Calculated properties

hydroxylated monoclinic HfO2(-111), with 2.3 terminal OH and 2.3 bridging OH per nm², C atom (in C8H10O2Ru; bonded to 3 H and C; one of 2 alike) of the adsorbed product of the step Ru(dmbd)(CO)3 → Ru(dmbd)(CO)2* + CO (dmbd = 2,3-dimethylbutadiene), coverage 0.76 per nm²
functional: r2SCAN ΔSCF on r2SCAN+rVV10 geometries
remark: its lab check passed, but had no case like this; the product may have lower forms
core-level C 1s binding energy (from the vacuum level of the adsorbate-free surface, calibrated to one measured line): 289.77 eV

Si(100)-(2×1):Cl with Cl–Si–Si–Cl dimers, C atom (in CH3; bonded to 3 H, and to Si of the surface) of reacted AlMeCl2 (split into AlCl3 (with Cl from the slab, with no bond to the surface) and CH3 (on Si)), at a coverage of 0.85/nm²
functional: PBEsol ΔSCF on r2SCAN+rVV10 geometries
remark: its lab check passed, but had no case like this; other products may be lower
core-level C 1s binding energy (from the vacuum level of the adsorbate-free surface, calibrated to one measured line): 289.59 eV

amorphous SiO2 bearing 4.1 OH groups per square nanometer, C atom (in CH4Si; bonded to 3 H and Si) of the adsorbed product of the step O-H* + O-SiH2Me* → (O)2SiHMe* + H2 (earlier: SiH3Me binds at O-H and loses H as H2), at a coverage of 0.69/nm²
functional: r2SCAN ΔSCF on r2SCAN+rVV10 geometries
remark: its lab check passed, but had no case like this; one small patch, and a learned potential made the glass; the surface is metastable, as it has a lower form; the product may have lower forms
core-level C 1s binding energy (from the vacuum level of the adsorbate-free surface, calibrated to one measured line): 290.33 eV

fluorinated ZnO(10-10) surface of wurtzite, 11.9 F per nm², C atom (bonded to 3 H and O) of intact adsorbed MeOH, at a coverage of 0.75/nm²
functional: r2SCAN ΔSCF on r2SCAN+rVV10 geometries
remark: its lab check passed, but had no case like this; the surface is metastable, as it has a lower form
core-level C 1s binding energy (from the vacuum level of the adsorbate-free surface, calibrated to one measured line): 292.52 eV